DFT results

| crystal | case | theory | remark | isotropic component of the ¹⁷⁷Hf hyperfine tensor [MHz] | ¹⁷⁷Hf anisotropic hyperfine parameter b (A∥ = a + 2b) [MHz] |
|---|---|---|---|---|---|
| monoclinic HfO2 | defect pair of Ca on the Hf site and Sn on the Hf site, charge -1, spin 1/2, about C1 symmetry, nucleus: Hf with 7 O at 2.03 to 2.28 Å, 3.84 Å from the atom with the most spin | PBEsol on HSE06 geometries | this charge is never the stable one; the isotropic part lacks core polarization | -5.75 | 1.95 |